the reaction Si2H6* → 2 SiH3* on Mo(110) precovered with 8.0 O per nm², 1.12 nm² cell
functional: r2SCAN+rVV10//rev-vdW-DF2
remark: the same calculation in rev-vdW-DF2 missed its lab check on clean surfaces' barriers; the layer rearranges into a higher form than its reference, and a lower one may exist
transition-state energy relative to the gas-phase reactant: -2.01 eV

reaction Ru(acac)3* → Ru(CH3C(O)CHC(CH2)O)(acac)2* + H* on Ru(0001) precovered with 5.0 H per nm², 1.59 nm² cell, acac: acetylacetonate
functional: RPBE//rev-vdW-DF2
remark: the search may have missed a lower arrangement of the layer; any barrier to entering the layer is left out
transition-state energy relative to the gas-phase reactant: 1.61 eV